Computed values

Q: What does rev-vdW-DF2 give for the reaction CCHCHC(CC)CC* → CCHCHCCC* + C2* on Ru(10-11) (remark: the barrier may be far too high, as the path may not begin at the reactant's lowest pose)?
A: The C-C distance in the transition state (breaking bond) is 2.13 Å, the magnitude of the transition state's imaginary frequency (rigid slab) is 312 cm-1, the net Bader charge on the adsorbate in the transition state is -2.04 e and the zero-point correction to the forward barrier is -0.08 eV.

Q: What does rev-vdW-DF2 give for C–C bond cleavage in C2* to give 2 C* on Rh(211)?
A: The C-C distance in the transition state (breaking bond) is 1.93 Å, the magnitude of the transition state's imaginary frequency (rigid slab) is 499 cm-1, the net Bader charge on the adsorbate in the transition state is -0.76 e and the zero-point correction to the forward barrier is -0.06 eV.

Task: estimate the rev-vdW-DF2 result for the reaction CHCCC* → CHC* + C2* on Mo(321).
Answer: C-C distance in the transition state (breaking bond) 1.95 Å, magnitude of the transition state's imaginary frequency (rigid slab) 229 cm-1, net Bader charge on the adsorbate in the transition state -2.61 e and zero-point correction to the forward barrier -0.05 eV

Q: What does rev-vdW-DF2 give for scission of surface-bound CHCHCHC(C)C into surface-bound CHCHCH and CCC on the Ni/Si termination of NiSi(111)?
A: The C-C distance in the transition state (breaking bond) is 2.26 Å, the magnitude of the transition state's imaginary frequency (rigid slab) is 270 cm-1, the net Bader charge on the adsorbate in the transition state is -4.17 e and the zero-point correction to the forward barrier is -0.06 eV.

Q: What does rev-vdW-DF2 give for the reaction CCHCH(C)O* → CCHCHO* + C* on Ir(111)?
A: The C-C distance in the transition state (breaking bond) is 1.92 Å, the magnitude of the transition state's imaginary frequency (rigid slab) is 368 cm-1, the net Bader charge on the adsorbate in the transition state is -0.96 e and the zero-point correction to the forward barrier is -0.05 eV.